At the r²SCAN on HSE06 geometries level, Sn on Hf's site next to W on Hf's site in monoclinic HfO2 (P21/c) (charge -2, spin 1, about C1 symmetry, nucleus: Hf with 7 O at 2.06 to 2.26 Å, 3.39 Å from the atom with the most spin) (remark: hardly checked against measurements for such a metal; the isotropic part lacks core polarization) shows an A_iso(¹⁷⁷Hf) of 6.94 MHz and a ¹⁷⁷Hf anisotropic hyperfine parameter b (A∥ = a + 2b) of -0.21 MHz. At the HSE level, an Al–B defect pair (Al_Si–B_Si) in hafnium(IV) silicate (I4_1/amd, #141) (charge -1, spin 1/2, about Cs symmetry, nucleus: Hf with 8 O at 2.08 to 2.36 Å, 2.36 Å from the atom with the most spin) (remark: the isotropic part lacks core polarization) shows an A_iso(¹⁷⁷Hf) of -10.6 MHz and a ¹⁷⁷Hf anisotropic hyperfine parameter b (A∥ = a + 2b) of -0.51 MHz. At the PBEsol on HSE06 geometries level, a F–Ti defect pair (F_O–Ti_Hf) in hafnium zirconate (Pc, #7) (polar orthorhombic phase, Hf and Zr in alternate (001) planes, charge 0, spin 1/2, on the O site with 2 Hf and 1 Zr at a mean 2.11 Å, about C1 symmetry, nucleus: Hf with 7 O at 2.02 to 2.29 Å, 3.72 Å from the atom with the most spin) (remark: hardly checked against measurements for such a metal; the isotropic part lacks core polarization) shows an A_iso(¹⁷⁷Hf) of -1.20 MHz and a ¹⁷⁷Hf anisotropic hyperfine parameter b (A∥ = a + 2b) of -0.17 MHz.